| Compound | Space group | System | Functional | Remark | Formation energy [eV] |
|---|---|---|---|---|---|
| Y4As3Te | Pmmm | neutral Te-site vacancy (V_Te), 32-atom cell, chemical potentials of the pure elements | PBEsol | - | 3.3 |
| Pt8PdAl2 | P-1 | neutral Pt-site vacancy (V_Pt) (site 4 of 4), 33-atom cell, chemical potentials of the pure elements | r2SCAN | - | 1.3 |
| Ta3Nb2W5 | P2/m | neutral Nb-site vacancy (V_Nb), 40-atom cell, chemical potentials of the pure elements | MACE-MPA-0 (machine-learned potential) | - | 3.4 |
| Cu2MoTe4 | I-4 | neutral Te-site vacancy (V_Te), 35-atom cell, chemical potentials of the pure elements | LDA | doubtful: it includes the strain energy of another functional's geometry | 2.9 |
| LaZrNi2Ge2 | P-3m1 | neutral Ni-site vacancy (V_Ni), 24-atom cell, chemical potentials of the pure elements | HSE06 | doubtful: it includes the strain energy of another functional's geometry | 1.4 |
| Pd13Ni2 | P-1 | neutral Pd-site vacancy (V_Pd) (site 4 of 7), in the nickel-rich limit, using a cell of 30 atoms | PBEsol | - | 1.5 |
| Mo3Se3I | R-3 | neutral Mo self-interstitial (Mo_i), 28-atom cell, chemical potentials of the pure elements | r²SCAN+SOC | doubtful: it includes the strain energy of another functional's geometry | 1.7 |
| CaLaZn | I4mm | neutral Ca-on-Zn antisite, 27-atom cell, from the pure elements | PBEsol | - | 1.4 |